## wurtzite aluminum nitride in P6_3mc, complex formed by a Mg-on-Al substitution and a S-on-N substitution, charge +1, spin 1/2, about Cs symmetry, nucleus: N with 4 Al at 1.86 to 1.90 Å, 2.96 Å from the atom with the most spin, mean of 2 alike
DD-PBE0 on HSE06 geometries results
¹⁴N isotropic hyperfine coupling constant: 0.92 MHz
¹⁴N anisotropic hyperfine constant b (A∥ = a + 2b): 1.66 MHz
quadrupolar coupling constant CQ for nitrogen-14: -0.09 MHz
integrated spin magnetization in the atom's Voronoi volume: 0.027 electrons

## CH3-terminated Si(111) (one CH3 per surface Si atom), F atom (bonded to C of the surface) of reacted ClF3 (split into ClF (with no bond to the surface), CH3F (with CH3 from the slab, with no bond to the surface) and F (on Si)), adsorption density 0.87 nm⁻²
PBEsol ΔSCF on r2SCAN+rVV10 geometries results
remark: other products may be lower; less sure, as electrons probably drifted into a level that the hole pulls down
EB(F 1s) (adsorbate-free surface E_vac = 0, calibrated to one experimental line): 691.55 eV

## a-In-Ga-O (cation ratio In:Ga = 1:5), O atom (bonded to 1 In and 2 Ga; 3.96 Å from the defect) at an O vacancy holding one H (charge -1; as H on metal; the missing O was bonded to 3 Ga; nearest metals Ga at 1.8 Å, Ga at 1.8 Å, Ga at 2.6 Å, Ga at 3.4 Å and Ga at 3.5 Å)
r2SCAN meta-GGA results
remark: such values missed their lab check; a learned potential made the glass; metals trap two of the electrons, and in HSE06 such forms are almost never as stable as charge +1; includes a lasting rearrangement of the glass
¹⁷O quadrupole coupling C_Q (eQV_zz/h): 5.26 MHz
asymmetry ηQ of the quadrupole coupling tensor: 0.63

## atomic H adsorbed on Al/Ni-terminated NiAl(110) precovered with 3.0 (EtCp) per nm², 1.64 nm² cell
rev-vdW-DF2 results
remark: this method missed its lab check on clean surfaces; the clean surface's cell may differ in width
ΔΔE_ads vs. clean surface (positive = weaker binding): -0.03 eV

## (Zn, H) co-doped anatase TiO2 (1 Zn_Ti + 2 H_i in 16 f.u.), minimum-energy configuration among those examined, symmetry P1, at zero applied stress, ideal anatase axes ordered a ≤ b
DFT-LDA results
remark: the same calculation in r2SCAN+rVV10 missed its lab check
soft-mode frequency (E ∥ a): 246 1/cm
frequency of the soft mode polarized along b: 246 1/cm
frequency of the soft mode polarized along c: 339 1/cm
soft-mode dielectric strength normalised to the sum over all polar phonons (E ∥ a): 0.14
soft-mode dielectric strength normalised to the sum over all polar phonons (E ∥ b): 0.22
soft-mode fraction of the ionic dielectric tensor component ε_ion,cc: 0.49

## fluorinated β-Ga2O3(010) (2.9 nm⁻² terminal F, 8.7 nm⁻² bridging F), etch step *GaF2 + *O + HF(g) + H2O(g) → *GaF2-F + *O-H + H2O(g) (HF splitting its H-F bond over GaF2 and O, with H2O as the proton's relay), at a site with one Ga that starts bonded to F at 1.75, F at 1.99, O at 1.87, O at 1.87 and O at 2.05 Å, 1.37 nm² cell
r2SCAN+rVV10 results
remark: not checked against measurements; the product is barely a minimum; the surface is metastable, as it has a lower form
reaction energy from separated reactants to adsorbed products: -1.44 eV
energy required to desorb the volatile reaction product: 0.84 eV

## Si0.5Ge0.5(100)-(2×1):Cl with one Cl per dimer atom, C atom (in C5H5; bonded to H and 2 C; one of 3 alike) of reacted MgCp2 (turned into C10H10ClMg (with Cl from the slab, on Cl and Si)), adsorption density 0.82 nm⁻²
r2SCAN ΔSCF on r2SCAN+rVV10 geometries results
remark: its lab check passed, but had no case like this; one random arrangement of the alloy; other products may be lower; less sure, as electrons probably drifted into a level that the hole pulls down
EB(C 1s) (adsorbate-free surface E_vac = 0, calibrated to one experimental line): 289.70 eV

## ZnTe:In (F-43m, [In] = 1.1×10²¹ cm⁻³, 6.25% of the Zn sublattice), periodically arranged neutral impurities, cell dimensions from r2SCAN+rVV10 for the undoped crystal, no spin-orbit interaction
TASK on r2SCAN geometries results
remark: not checked against measurements; the conduction band edge is ill-defined
shift due to doping of the lowest-lying minority-spin state of the split conduction band minimum (CBM): -0.299 eV
spectral weight, lowest split CBM level (minority spin): 48 %
ΔE on doping, 2nd-lowest split CBM level (minority spin): 0.139 eV
spectral weight of the second-lowest-energy component of the split conduction band minimum in the minority-spin channel: 50 %

## amorphous In2O3, O atom (bonded to 4 In; 3.54 Å from the defect) at two interstitial H from a split H2 (charge 0; as one H on metal and a hydroxyl; the metals nearest to either H are In at 1.7 Å, In at 2.7 Å, In at 2.8 Å, In at 2.9 Å and In at 3.2 Å)
r2SCAN meta-GGA results
remark: such values missed their lab check; a learned potential made the glass; includes a lasting rearrangement of the glass
¹⁷O quadrupole coupling C_Q (eQV_zz/h): 2.43 MHz
asymmetry ηQ of the quadrupole coupling tensor: 0.29

## niobium phosphide (NbP) in I4_1md, unsupported (112) film with a thickness of 1.09 nm, made, 10 atomic layers thick, different top and bottom surfaces, ordered adsorption of N (3.4 atoms/nm²) on the Nb-terminated top only, conduction along [11-1] at 300 K
PBEsol + non-self-consistent spin-orbit coupling on rescaled r2SCAN geometries results
remark: not checked against measurements; functionals differ widely on its moments
width-normalized ballistic conductance at ΔEF = -0.2 eV: 1.53 G₀/nm
width-normalized ballistic conductance at ΔEF = -0.1 eV: 2.00 G₀/nm
width-normalized ballistic conductance at ΔEF = +0.1 eV: 2.84 G₀/nm
width-normalized ballistic conductance at ΔEF = +0.2 eV: 3.10 G₀/nm

## a-In-Ga-O (cation ratio In:Ga = 1:1), O atom (neighbours Ga at 1.83 Å (which has 4 O), Ga at 1.86 Å (3 O), Ga at 2.07 Å (5 O); 3.28 Å from the defect) at an O vacancy holding one H (charge 0; as H on metal; the missing O was bonded to 2 In and 1 Ga; nearest metals Ga at 2.0 Å, In at 2.0 Å, In at 2.1 Å, In at 3.7 Å and Ga at 3.7 Å)
HSE06 on r2SCAN geometries results
remark: not checked against measurements; a learned potential made the glass; it may ionize in a larger cell; this form is never the stable one in HSE06
¹⁷O isotropic hyperfine coupling constant: -104 MHz
smallest-magnitude ¹⁷O A-tensor principal component: -92.0 MHz
intermediate-magnitude principal value of the ¹⁷O hyperfine tensor: -93.0 MHz
¹⁷O HFC tensor principal value of greatest magnitude: -127 MHz

## zinc-blende GaP in F-43m, N on P's site next to S on P's site, charge +1, Cs symmetry, local vibrational mode: the 3rd highest of 3
HSE06 at r2SCAN's lattice results
harmonic mode frequency ω (64-site supercell, Brillouin zone sampled at one point): 471 1/cm

## monoclinic HfO2(001) hydroxylated to 7.6 bridged OH groups/nm², N atom (in C11H24HfN3; bonded to 2 C and Hf; accepting an H bond from O) of reacted HfCp(NMe2)3 (turned into C11H24HfN3 (with H from the slab, on Hf and O)), adsorption density 0.95 nm⁻²
HSE06 ΔSCF on r2SCAN+rVV10 geometries results
remark: not checked against measurements; other products may be lower
N 1s binding-energy shift relative to gas-phase HfCp(NMe2)3 (N bonded to 2 C and Hf), averaged over 3 atoms of this kind: 0.59 eV

## glassy GeSe, one H2O molecule, solute at rest in its lowest-energy site in one amorphous cell, centred 2.63 Å from the nearest atom of the solute-free host, minimum solute–host separation r(H–Se) = 2.17 Å
r2SCAN+rVV10 results
remark: a learned potential made the glass
harmonic wavenumber ν̃ of the highest-frequency guest mode in a rigid glass matrix: 3570 1/cm
2nd highest harmonic normal-mode frequency of the gas species with the glass network fixed: 3120 1/cm
3rd highest harmonic frequency of the guest (host atoms fixed): 1550 1/cm
4th highest harmonic frequency of the guest (host atoms fixed): 750 1/cm
5th highest harmonic frequency of the guest (host atoms fixed): 620 1/cm
6th highest harmonic frequency of the guest (host atoms fixed): 380 1/cm

## F/GaAs(110) with 17.7 F atoms nm⁻² adsorbed on the originally clean surface, simulation cell with a 1.35 nm² cross-section parallel to the surface
r2SCAN+rVV10 results
remark: a rebuilt layer, which a real surface needn't reach
nbb,broken per simulation cell: 19

## α-cristobalite SiO2(101) with 4.9 single silanols per nm², band of the O-H stretch of weakly hydrogen-bonded OH bonded to Si (the higher in wavenumber of 2 such; one mode per cell) at the reacting site before the step O-H* + Ir(MeCp)(chd) → O-Ir(chd)* + MeCpH (chd = 1,3-cyclohexadiene), 1.6 nm² cell
r2SCAN+rVV10 results
remark: such values missed their lab check in r2SCAN+rVV10
harmonic frequency: 3773 1/cm
harmonic wavenumber with deuterium substituted for hydrogen: 2748 1/cm

## amorphous InGaZnO_x (In/Ga/Zn molar ratio 1/3/6), O atom (bonded to 1 In, 1 Ga and 1 Zn; 3.43 Å from the defect) at an O vacancy (charge 0; the missing O was bonded to 1 In, 1 Ga and 2 Zn; nearest metals In at 1.6 Å, Ga at 1.9 Å, Zn at 2.1 Å, Zn at 2.1 Å and Zn at 3.5 Å)
LAK on r2SCAN geometries results
remark: such values missed their lab check; a learned potential made the glass
¹⁷O quadrupole coupling C_Q (eQV_zz/h): 2.90 MHz

## aqueous conversion of [Zr(C6H4NO2)(OH)3(H2O)] (distorted octahedral, singlet, ligand bound by 1 carboxyl O and 1 ring N) to [Zr(C6H4NO2)(OH)3(H2O)2] (octahedral, singlet, ligand bound by 1 carboxyl O), balanced by liquid water; ligand, in any protonation state: picolinate
r2SCAN-D4/SMD//B3LYP-D4 with no outer waters results
remark: not checked against measurements
standard Gibbs free energy change at 25 °C: 24.4 kJ/mol

## an extra C atom in amorphous TaC, in one cell, at the most stable site, with nearby atoms Ta 2.04, Ta 2.11, Ta 2.23, Ta 2.25, Ta 2.28 Å away, without zero-point energy
RPBE on rescaled r2SCAN geometries results
remark: not checked against measurements; a learned potential made the glass
dissolution energy at the most stable site, per atom, with diamond as reference: -0.03 eV

## HZO (HfZrO4) in Pc, complex formed by a Sr-on-Hf substitution and a W-on-Hf substitution, polar orthorhombic phase, Hf and Zr in alternate (001) planes, charge -2, spin 1, about C1 symmetry, nucleus: Zr with 7 O at 2.04 to 2.25 Å, 3.43 Å from the atom with the most spin
HSE06 hybrid DFT results
remark: hardly checked against measurements for such a metal; the isotropic part is numerically unsure by about 3 MHz; the isotropic part lacks core polarization
⁹¹Zr hyperfine interaction tensor eigenvalue closest to zero: -5.33 MHz
⁹¹Zr principal hyperfine coupling constant of intermediate magnitude: -5.91 MHz
⁹¹Zr principal hyperfine coupling constant of largest magnitude: -6.47 MHz

## orthorhombic (Pca2_1) Hf0.5Zr0.5O2(001) ferroelectric capacitor with W(110) electrodes at zero bias, 8 cation planes thick, ordered alloy, bcc W strained to fit the film, abrupt single-domain model, polarization counted from cubic fluorite, polarized from bottom to top, with one added O atom in the top electrode, one per 79 Å², neutral cell, planes counted from the interface that the polarization points away from
r2SCAN+rVV10 results
remark: not checked against measurements
polar cation–anion offset (out of plane, cation plane no. 2): 0.29 angstrom
polar cation–anion offset (out of plane, cation plane no. 3): 0.31 angstrom
polar cation–anion offset (out of plane, cation plane no. 4): 0.31 angstrom
polar cation–anion offset (out of plane, cation plane no. 5): 0.31 angstrom
polar cation–anion offset (out of plane, cation plane no. 6): 0.32 angstrom
polar cation–anion offset (out of plane, cation plane no. 7): 0.32 angstrom

## amorphous Ta2O5 with 4.7 OH per nm², Hf atom (in C4H12HfN2; bonded to 2 N, and to 3 O of the surface) of the adsorbed product of the step O-H* + O-Hf(NMe2)3* → (O)2Hf(NMe2)2* + HNMe2 (earlier: Hf(NMe2)4 binds at O-H and loses NMe2 as HNMe2), coverage 0.79 per nm²
PBEsol ΔSCF on r2SCAN+rVV10 geometries results
remark: its lab check passed, but had no case like this; one small patch, and a learned potential made the glass; the surface is metastable, as it has a lower form; its calibration, in a metal, may not carry over; the product may have lower forms; less sure for a transition metal in a compound
EB(Hf 4f7/2) (adsorbate-free surface E_vac = 0, calibrated to one experimental line): 20.18 eV

## monoclinic ZrO2(010) slab contacted on both sides by TiN(001), with a surplus of 5.5 O atoms nm⁻², Zr atom (bonded to 7 O at 2.05 to 2.34 Å; 3.5 Å from the defect's centre; 3.2 Å into the monoclinic ZrO2(010) from the electrode's outer plane) at Y on Zr's site (2.9 Å into the monoclinic ZrO2(010) from the electrode's outer plane) in a stack
PBEsol ΔSCF on r2SCAN geometries results
remark: atoms' shifts narrowly missed their lab check; one small model of the interface; without the defect, a final state screened by an electron from the metal, up to 1 eV under the poorly screened one; a final state screened by an electron from the metal, up to 1 eV under the poorly screened one
Zr 3d core-level shift relative to the same atom in the defect-free structure: -0.04 eV
initial-state part of the defect-induced Zr 3d BE shift (same atom, with vs. without the defect): -0.17 eV
Zr 3d ΔBE, final-state part (with defect minus without, same atom): 0.13 eV

## a-Ga-Zn-O (cation ratio Ga:Zn = 2:1), Ga atom (bonded to 4 O; 3.18 Å from the defect) at an O vacancy holding two H (charge +2; as one H on metal and a hydroxyl; the missing O was bonded to 2 Ga and 1 Zn; nearest metals Ga at 1.8 Å, Ga at 1.9 Å, Zn at 3.2 Å, Ga at 3.4 Å and Ga at 3.5 Å)
r2SCAN meta-GGA results
remark: such values missed their lab check; a learned potential made the glass
quadrupole interaction constant C_Q of the ⁷¹Ga nucleus: 22.9 MHz
asymmetry ηQ of the quadrupole coupling tensor: 0.26

## Hf0.75Zr0.25O2 (polar orthorhombic Pca2₁) doped with Ba on 6.25% of the cation sublattice and charge-balanced by vacancies on 3.12% of O sites, zero stress, one Hf23Zr7Ba2O62 special quasirandom structure (SQS)
HSE06 on r2SCAN+rVV10 geometries results
remark: not checked against measurements
calculated band gap (counting any defect levels): 5.29 eV

## zinc-blende InP in F-43m, P on In's site next to Si on In's site, in its lowest form at each charge
r2SCAN meta-GGA results
charge-state +1 relaxation volume, Fermi level pinned to the valence band edge: -24.9 Å³
trace of the relaxation volume tensor for q = +1, EF at the CBM: -11.2 Å³
lowest (most negative or least positive) strain derivative of the formation energy among defect orientations, (001) biaxial tension, charge state +1, Fermi level at the valence band maximum: 11 meV/%
max. slope of formation energy vs. (001) biaxial tensile strain across orientational variants of the defect, q = +1, EF = VBM: 139 meV/%
dE_f/dε for uniaxial stress ∥ [110] (ε > 0 in tension, q = +1, EF = E_VBM, min. over orientations): -82 meV/%
max. dE_f/dε over orientations (uniaxial stress ∥ [110], tensile ε > 0, q = +1, EF = E_VBM): 103 meV/%

## NH-terminated TiN(111) (1 ML of NH on the sites of the next N layer), N atom (bonded to 2 H, and to Ti of the surface) of intact adsorbed NH2, adsorption density 1.08 nm⁻²
r2SCAN ΔSCF on r2SCAN+rVV10 geometries results
remark: not checked against measurements; an idealized termination; at best metastable, as a reacted form is lower; a bond of the surface opens; the hole is probably overscreened in this small cell
XPS chemical shift of N 1s vs. N bonded to 3 H in NH3(g) (adsorbate-free surface work function added): -4.22 eV
final-state (FS) term of the N 1s CLS (ref. N bound to 3 H in NH3 gas, adsorbate-free surface WF added): -3.54 eV

## the transition state for diffusion of F into the Si-terminated tetragonal WSi2(112) surface, the most weakly bound atom of an adsorbed layer of 4.8 F atoms/nm² (4 per cell), with the others left on the surface, between its most stable site on the surface and that up to 2.15 Å deep
rev-vdW-DF2 results
remark: the saddle leads to a state with another adatom moved
frequency ν of the softer of the two F vibrations perpendicular to the diffusion path, host held fixed: 268 1/cm
higher of the two F vibrational frequencies perpendicular to the path (host atoms fixed): 391 1/cm

## reaction Ru(PhEt)(chd)* → Ru(PhEt)* + chd* on Ru(10-15) precovered with 5.9 O per nm², 1.69 nm² cell, PhEt: ethylbenzene, chd: 1,3-cyclohexadiene
rev-vdW-DF2 results
remark: this method missed its lab check on clean surfaces' barriers; a bond is so stretched that an adsorbate may be little more than its pieces; the layer rearranges into a higher form than its reference, and a lower one may exist; the barrier may be far too high, as the path may not begin at the reactant's lowest pose; the search may have missed a lower arrangement of the layer; only an estimate, as no saddle converged
activation energy (Ea) relative to the adsorbed reactant state: 0.87 eV

## Si on the Cu site at the metastable θ-CuAl2(001) (Al-terminated)‖WC-type TaN(0001) (N-terminated) coincidence interface, 1 solute per 1.08 nm², 3:15 surface unit cell match, twist angle 15°, TaN strain 0.1% and -3.7%
DFT (PBEsol) results
remark: not checked against measurements; an idealized interface, with no sites tried inside the TaN; the clean interface may be only metastable; a lower structure may exist
min E_seg vs. substitutional solute in bulk CuAl2 (E_seg < 0: segregation favored): -0.46 eV

## Be on Ni's site in amorphous Ni50Ta50, mean over sites
PBEsol on r2SCAN geometries results
remark: the same calculation in r2SCAN missed its lab check; a learned potential made the glass; only 2 sites gave a value; sites were chosen for an easy hop of the host's atom
relative activation energy for vacancy hopping vs Ni (barrier difference less binding): 0.28 eV

## a-In-Ga-O (cation ratio In:Ga = 2:1), In atom (bonded to 6 O at 2.15 to 2.41 Å), melt-quench model no. 8, without defects
r2SCAN with semicore states results
remark: such values missed their lab check, which had only other elements; a learned potential made the glass
QCC C_Q for In-115: -156 MHz